DFT results

Compound; Space group; Case; experiment; Method; Remark; Formation energy per atom [eV atom⁻¹]
ordered Cd0.25Zn0.75O; #166; -; -; RPA@r2SCAN; -; -1.52
ordered K0.25Na0.75I; #65; -; -; GGA-PBEsol; -; -1.45
Ca2In6Cd; P-3m1; -; -; r2SCAN meta-GGA; -; -0.35
BiSbSe4; #2; -; -; PET-OMAD-S+D3(BJ) (machine-learned potential); -; -0.22
In2Ti2O7; #12; -; -; BLYP; doubtful: it includes the strain energy of another functional's geometry; -2.44
CaGd2Zn6; #191; -; -; MACE-MPA-0 (machine-learned potential); -; -0.35
AgLiIn2Te4; #1; -; -; GGA-PBEsol; -; -0.37
Ga2Al2NAs3; #115; -; -; DFT-LDA; -; -0.35
Pb2Cd3Se3Te2; #160; -; -; r2SCAN meta-GGA; -; -0.52
Ni3C; R-3c; -; Ni3C (hexagonal, R-3c): formation enthalpy 36 kJ/mol, or 0.0933 eV/atom (298 K); AM05; doubtful: it includes the strain energy of another functional's geometry; 0.01
MnRh5Ga6; #71; -; -; PET-OMat-S (machine-learned potential); -; -0.55
MgPb4Se4Te; #107; -; -; r2SCAN meta-GGA; -; -0.73
ordered ZnSn0.5Ge0.5P2; #5; ordered variant in C2; -; r2SCAN meta-GGA; -; -0.27
Co2Pt2Ni3; #160; -; -; MACE-MPA-0 (machine-learned potential); -; 0.02
Co2MnAl4; #107; -; -; GGA-PBEsol; "not the ground state; doubtful"; -0.26
Au4Ag5; #139; -; -; SevenNet-0 (machine-learned potential); -; -0.05